Relaxed structures from a DFT study of the reaction Si-H* + B(OiPr)3 → Si-B(OiPr)2* + iPrOH (ligand exchange on a hydrogen-ended surface) on Si(100)-(2×1), with one H on each dimer atom

They can include metastable forms, forms that only their symmetry keeps from distorting, and reference structures, such as a clean host or a free molecule. Many lattices were held, and may come from another functional. Learned potentials proposed many of the starting structures, and made any amorphous part.

A slab (1 B, 6 C, 37 H, 2 O and 56 Si atoms), relaxed in r2SCAN+rVV10 with the first 32 atoms held:
102
Lattice="10.8715 0 0 0 10.8715 0 0 0 27.5" pbc="T T F"
H 0.806 0.806 6.005
H 6.239 0.804 6
H 1.912 1.912 6.005
H 7.35 1.914 6
H 3.524 3.524 6.005
H 8.957 3.522 6
H 4.63 4.63 6.005
H 10.068 4.632 6
H 0.804 6.239 6
H 6.242 6.242 6.005
H 7.348 7.348 6.005
H 1.914 7.35 6
H 3.522 8.957 6
H 8.959 8.959 6.005
H 4.632 10.068 6
H 10.066 10.066 6.005
Si 0 0 6.928
Si 5.436 0 6.928
Si 2.718 2.718 6.928
Si 8.154 2.718 6.928
Si 0 5.436 6.928
Si 5.436 5.436 6.928
Si 2.718 8.154 6.928
Si 8.154 8.154 6.928
Si 4.077 1.359 8.287
Si 9.513 1.359 8.287
Si 1.359 4.077 8.287
Si 6.795 4.077 8.287
Si 4.077 6.795 8.287
Si 9.513 6.795 8.287
Si 1.359 9.513 8.287
Si 6.795 9.513 8.287
Si 8.13 0.024 9.642
Si 5.462 2.69 9.639
Si 10.847 2.742 9.64
Si 8.177 5.413 9.645
Si 2.694 5.459 9.639
Si 0.019 8.132 9.64
Si 5.414 8.177 9.641
Si 2.743 10.848 9.643
Si 1.354 1.358 10.91
Si 4.079 4.072 10.904
Si 6.796 6.799 10.917
Si 9.511 9.514 10.915
Si 6.799 1.36 11.085
Si 9.509 4.07 11.085
Si 1.353 6.794 11.074
Si 4.085 9.514 11.082
Si 10.862 0.008 12.229
Si 2.718 2.717 12.216
Si 5.439 5.426 12.217
Si 8.15 8.164 12.237
Si 8.16 2.707 12.496
Si 10.868 5.433 12.476
Si 2.713 8.154 12.464
Si 5.449 10.869 12.49
Si 9.578 1.258 13.747
Si 3.999 1.434 13.706
Si 1.433 3.994 13.707
Si 6.716 4.147 13.721
Si 4.141 6.708 13.688
Si 9.432 6.87 13.714
Si 1.282 9.591 13.701
Si 6.892 9.449 13.752
Si 2.212 0.504 14.922
Si 0.511 2.205 14.926
Si 4.916 3.226 14.924
Si 3.218 4.929 14.922
Si 7.631 5.951 14.926
Si 5.918 7.642 14.902
Si 10.369 8.661 14.917
Si 8.663 10.371 15.04
H 2.592 0.125 16.317
H 0.18 2.592 16.325
H 5.273 2.841 16.319
H 2.845 5.313 16.317
H 7.992 5.607 16.335
H 5.498 7.99 16.288
H 10.811 8.24 16.279
B 8.336 0.103 16.982
H 7.988 8.393 17.029
O 8.428 1.447 17.172
H 8.709 3.981 17.738
C 8.005 8.75 18.071
O 8.115 10.182 18.061
H 6.41 2.936 18.199
H 10.162 3.143 18.308
H 10.138 8.511 18.332
H 5.858 8.883 18.281
C 8.33 2.011 18.509
C 9.103 3.311 18.507
H 6.544 7.313 18.734
H 6.322 1.265 18.797
H 9.181 7.083 18.762
C 9.207 8.176 18.793
C 6.706 8.394 18.764
C 6.871 2.206 18.869
H 8.787 1.3 19.206
H 9.007 3.803 19.479
H 9.2 8.497 19.838
H 6.744 8.714 19.809
H 6.785 2.577 19.895

A slab (1 B, 6 C, 37 H, 2 O and 56 Si atoms), relaxed in r2SCAN+rVV10 with the first 32 atoms held:
102
Lattice="10.8715 0 0 0 10.8715 0 0 0 27.5" pbc="T T F"
H 0.806 0.806 6.006
H 6.239 0.804 6
H 1.912 1.912 6.006
H 7.35 1.914 6
H 3.524 3.524 6.006
H 8.957 3.522 6
H 4.63 4.63 6.006
H 10.068 4.632 6
H 0.804 6.239 6
H 6.242 6.242 6.006
H 7.348 7.348 6.006
H 1.914 7.35 6
H 3.522 8.957 6
H 8.959 8.959 6.006
H 4.632 10.068 6
H 10.066 10.066 6.006
Si 0 0 6.928
Si 5.436 0 6.928
Si 2.718 2.718 6.928
Si 8.154 2.718 6.928
Si 0 5.436 6.928
Si 5.436 5.436 6.928
Si 2.718 8.154 6.928
Si 8.154 8.154 6.928
Si 4.077 1.359 8.287
Si 9.513 1.359 8.287
Si 1.359 4.077 8.287
Si 6.795 4.077 8.287
Si 4.077 6.795 8.287
Si 9.513 6.795 8.287
Si 1.359 9.513 8.287
Si 6.795 9.513 8.287
Si 8.128 0.025 9.642
Si 5.462 2.692 9.639
Si 10.849 2.741 9.643
Si 8.177 5.411 9.644
Si 2.694 5.459 9.641
Si 0.02 8.135 9.64
Si 5.413 8.178 9.642
Si 2.741 10.848 9.646
Si 1.356 1.358 10.918
Si 4.081 4.074 10.906
Si 6.795 6.796 10.913
Si 9.506 9.512 10.914
Si 6.792 1.357 11.086
Si 9.509 4.069 11.084
Si 1.358 6.801 11.074
Si 4.082 9.515 11.085
Si 10.856 0.003 12.231
Si 2.729 2.713 12.222
Si 5.435 5.433 12.221
Si 8.143 8.16 12.232
Si 8.151 2.708 12.492
Si 10.868 5.442 12.468
Si 2.718 8.156 12.477
Si 5.445 10.866 12.497
Si 9.573 1.265 13.744
Si 4.005 1.434 13.731
Si 1.445 4.015 13.689
Si 6.715 4.154 13.718
Si 4.157 6.719 13.709
Si 9.43 6.871 13.709
Si 6.892 9.446 13.747
Si 1.276 9.592 13.707
Si 2.187 0.52 14.92
Si 0.506 2.238 14.895
Si 4.926 3.232 14.94
Si 3.224 4.935 14.928
Si 7.643 5.944 14.932
Si 5.94 7.647 14.933
Si 10.362 8.659 14.92
Si 8.654 10.366 15.03
H 2.501 0.149 16.33
H 0.16 2.657 16.282
H 5.309 2.873 16.339
H 2.835 5.312 16.321
H 8.024 5.565 16.327
H 5.536 7.982 16.327
H 10.782 8.229 16.287
H 10.582 0.286 17.039
B 8.027 10.684 16.96
O 6.688 10.523 17.13
H 4.472 0.917 17.695
H 4.156 10.045 17.715
O 8.787 0.091 18.049
C 10.211 0.264 18.076
H 9.986 2.405 18.256
H 10.565 9.019 18.341
C 4.624 10.868 18.263
C 6.097 10.592 18.455
H 5.897 8.456 18.649
H 0.703 1.791 18.749
C 10.501 1.585 18.759
C 10.826 9.966 18.816
H 1.044 10.057 18.827
H 6.575 0.549 18.991
H 4.126 0.097 19.232
C 6.35 9.291 19.192
H 7.42 9.104 19.298
H 10.161 1.546 19.798
H 10.467 9.95 19.85
H 5.907 9.332 20.191

A slab (1 B, 6 C, 37 H, 2 O and 56 Si atoms), relaxed in r2SCAN+rVV10 with the first 32 atoms held:
102
Lattice="10.8715 0 0 0 10.8715 0 0 0 27.5" pbc="T T F"
H 0.806 0.806 6.006
H 6.239 0.804 6
H 1.912 1.912 6.006
H 7.35 1.914 6
H 3.524 3.524 6.006
H 8.957 3.522 6
H 4.63 4.63 6.006
H 10.068 4.632 6
H 0.804 6.239 6
H 6.242 6.242 6.006
H 7.348 7.348 6.006
H 1.914 7.35 6
H 3.522 8.957 6
H 8.959 8.959 6.006
H 4.632 10.068 6
H 10.066 10.066 6.006
Si 0 0 6.928
Si 5.436 0 6.928
Si 2.718 2.718 6.928
Si 8.154 2.718 6.928
Si 0 5.436 6.928
Si 5.436 5.436 6.928
Si 2.718 8.154 6.928
Si 8.154 8.154 6.928
Si 4.077 1.359 8.287
Si 9.513 1.359 8.287
Si 1.359 4.077 8.287
Si 6.795 4.077 8.287
Si 4.077 6.795 8.287
Si 9.513 6.795 8.287
Si 1.359 9.513 8.287
Si 6.795 9.513 8.287
Si 8.131 0.022 9.644
Si 5.465 2.687 9.637
Si 10.85 2.741 9.642
Si 8.178 5.414 9.645
Si 2.693 5.46 9.64
Si 0.018 8.135 9.642
Si 5.413 8.179 9.642
Si 2.743 10.848 9.643
Si 1.358 1.356 10.915
Si 4.08 4.069 10.896
Si 6.801 6.805 10.916
Si 9.51 9.515 10.924
Si 6.796 1.354 11.086
Si 9.511 4.073 11.083
Si 1.354 6.8 11.075
Si 4.079 9.514 11.084
Si 10.868 0.006 12.237
Si 2.727 2.715 12.215
Si 5.438 5.427 12.203
Si 8.149 8.166 12.249
Si 8.161 2.704 12.487
Si 10.868 5.44 12.474
Si 2.708 8.161 12.475
Si 5.44 10.867 12.494
Si 9.581 1.263 13.746
Si 3.998 1.434 13.722
Si 1.436 3.997 13.691
Si 6.718 4.15 13.7
Si 4.143 6.703 13.679
Si 9.44 6.875 13.726
Si 1.277 9.595 13.728
Si 6.874 9.445 13.762
Si 2.201 0.52 14.942
Si 0.505 2.23 14.93
Si 4.926 3.237 14.919
Si 3.217 4.929 14.914
Si 7.644 5.933 14.925
Si 5.923 7.614 14.901
Si 10.354 8.672 14.945
Si 8.64 10.375 15.033
H 2.587 0.141 16.334
H 0.175 2.699 16.301
H 5.317 2.891 16.318
H 2.844 5.315 16.309
H 8.002 5.558 16.327
H 5.48 7.923 16.288
H 10.75 8.275 16.33
H 6.121 10.072 16.747
B 8.578 0.089 17.002
O 9.799 0.552 17.383
H 5.196 1.246 17.801
C 6.321 10.273 17.808
O 7.583 0.075 17.918
H 7.204 8.328 18.149
H 1.212 1.524 18.327
H 4.274 10.697 18.315
C 5.25 0.314 18.367
H 10.023 3.05 18.369
H 5.486 8.427 18.565
C 6.432 8.972 18.579
H 1.027 10.681 18.733
C 10.059 0.931 18.761
H 8.451 2.372 18.848
C 0.681 0.818 18.972
C 9.528 2.326 19.022
H 9.533 0.214 19.404
H 5.466 0.551 19.413
H 6.696 9.185 19.619
H 0.935 1.038 20.012
H 9.722 2.611 20.06

A free molecule (3 C, 8 H and 1 O atoms), relaxed in r2SCAN+rVV10:
12
pbc="F F F"
H -0.149 -0.746 -2.062
C -0.834 -0.364 1.041
C 0.1 -0.419 -0.148
C 0.854 0.884 -0.352
O -0.717 -0.722 -1.286
H -1.57 0.431 0.9
H -0.278 -0.166 1.96
H -1.368 -1.31 1.152
H 0.824 -1.236 0.002
H 1.485 1.107 0.514
H 1.504 0.832 -1.23
H 0.15 1.709 -0.491
